Simulation summary

| Compound | Space group | System | Theory | Remark | Result | measured |
|---|---|---|---|---|---|---|
| Na2SiSeO6 | R3 | +2.25% biaxial strain in the (11-20) plane, other dimensions held | DFT-r2SCAN | - | lowest Γ-point phonon frequency excluding acoustic modes (imaginary reported as negative) 185.2 cm⁻¹; direction-averaged optical dielectric constant 3.063; long-wavelength index of refraction (isotropic average) 1.750 | - |
| Lu2AsBi | R-3m | - | DFT-PBEsol | - | lowest Γ-point phonon frequency excluding acoustic modes (imaginary reported as negative) 87.34 cm⁻¹ | - |
| Cs3TlF4 | R3m | -2% biaxial strain in the (0001) plane | DFT-PBEsol | - | lowest Γ-point phonon frequency excluding acoustic modes (imaginary reported as negative) 33.93 cm⁻¹ | - |
| Ta4Au | I4/m | under biaxial strain of -1% in the (110) plane | DFT-r2SCAN | - | lowest Γ-point phonon frequency excluding acoustic modes (imaginary reported as negative) 100.5 cm⁻¹ | - |
| Rb2InScS4 | P2/m | lattice parameters set to Rb2YScS4 values | DFT-r2SCAN | - | lowest Γ-point phonon frequency excluding acoustic modes (imaginary reported as negative) 60.37 cm⁻¹; direction-averaged optical dielectric constant 5.152; long-wavelength index of refraction (isotropic average) 2.270 | - |
| PdNi4Zn5 | P4/mmm | - | MACE-MPA-0 (machine-learned potential) | doubtful: it relaxed to a cell whose proportions differ from the given one's by over 8% | lowest Γ-point phonon frequency excluding acoustic modes (imaginary reported as negative) 69.74 cm⁻¹ | - |
| GeIBr | Pmn21 | - | r2SCAN+rVV10 | - | lowest Γ-point phonon frequency excluding acoustic modes (imaginary reported as negative) 38.18 cm⁻¹ | - |
| KTlIn2Cl4 | P2/m | - | DFT-r2SCAN | - | lowest Γ-point phonon frequency excluding acoustic modes (imaginary reported as negative) -45.74 cm⁻¹; direction-averaged optical dielectric constant 3.919; long-wavelength index of refraction (isotropic average) 1.980 | - |
| Rb2PbO3 | Cmc21 | - | DFT-PBEsol | - | lowest Γ-point phonon frequency excluding acoustic modes (imaginary reported as negative) 64.36 cm⁻¹; Tr(κ_L)/3 at room temperature 1.162 W/(m K); orientation-averaged phonon thermal conductivity at room temperature for isotopically pure material 1.164 W/(m K) | - |
| ordered Sr0.5Ca0.5Te3 | P-4 | - | DFT-r2SCAN | - | lowest Γ-point phonon frequency excluding acoustic modes (imaginary reported as negative) 24.05 cm⁻¹ | - |
| ZnTaN2 | P4/mmm | - | PET-OMat-S (machine-learned potential) | - | lowest Γ-point phonon frequency excluding acoustic modes (imaginary reported as negative) 99.18 cm⁻¹ | - |
| TiSnS4 | P3m1 | under biaxial strain of -3% in the (0001) plane | r2SCAN+D3(BJ) | - | lowest Γ-point phonon frequency excluding acoustic modes (imaginary reported as negative) 26.69 cm⁻¹ | - |
| Co2Si (dicobalt silicide) | Fm-3m | under biaxial strain of +1% in the (001) plane | PET-OMat-S (machine-learned potential) | - | lowest Γ-point phonon frequency excluding acoustic modes (imaginary reported as negative) 227.0 cm⁻¹ | - |
| lonsdaleite germanium | - | +2% uniaxial strain parallel to [1-100] | DFT-PBEsol | - | lowest Γ-point phonon frequency excluding acoustic modes (imaginary reported as negative) 49.83 cm⁻¹ | - |
| CuZnAs | Cmcm | - | r2SCAN+rVV10 | - | lowest Γ-point phonon frequency excluding acoustic modes (imaginary reported as negative) 58.15 cm⁻¹ | - |
| Mg2Zn3Al | R-3m | under biaxial strain of -1.6% in the (0001) plane | DFT-HSE06 | - | lowest Γ-point phonon frequency excluding acoustic modes (imaginary reported as negative) 74.97 cm⁻¹ | - |
| InTi5 | P-6m2 | under 10 GPa | DFT-PBEsol | - | lowest Γ-point phonon frequency excluding acoustic modes (imaginary reported as negative) 60.45 cm⁻¹ | - |
| BeCdSe2 | Cm | - | PET-OMat-S (machine-learned potential) | - | lowest Γ-point phonon frequency excluding acoustic modes (imaginary reported as negative) 39.56 cm⁻¹ | - |
| HfAuIn | F-43m | - | DFT-PBEsol | - | lowest Γ-point phonon frequency excluding acoustic modes (imaginary reported as negative) 138.0 cm⁻¹; Δn (n_e − n_o) 0.000 | - |
| Ti2MoAu | P4/mmm | - | DFT-HSE06 | - | lowest Γ-point phonon frequency excluding acoustic modes (imaginary reported as negative) 117.6 cm⁻¹ | - |
| beta-arsenic(III) telluride | - | under biaxial strain of +1.6% in the (0001) plane | BEEF-vdW | - | lowest Γ-point phonon frequency excluding acoustic modes (imaginary reported as negative) -58.29 cm⁻¹ | - |
| tilasite (CaMgAsO4F) | - | under 12 GPa | DFT-PBEsol | - | lowest Γ-point phonon frequency excluding acoustic modes (imaginary reported as negative) 53.97 cm⁻¹; direction-averaged optical dielectric constant 3.119; long-wavelength index of refraction (isotropic average) 1.766 | CaMgAsO4F (tilasite, C2/c) at ambient pressure: refractive index 1.66 (single crystal, at 589 nm, single listed index) |
| ordered In0.6Al0.4As0.8Sb0.2 | R3m | - | PET-OMat-S (machine-learned potential) | - | lowest Γ-point phonon frequency excluding acoustic modes (imaginary reported as negative) 31.31 cm⁻¹ | - |
| Ti6N | P-31m | - | DFT (LDA) | - | lowest Γ-point phonon frequency excluding acoustic modes (imaginary reported as negative) 147.5 cm⁻¹ | - |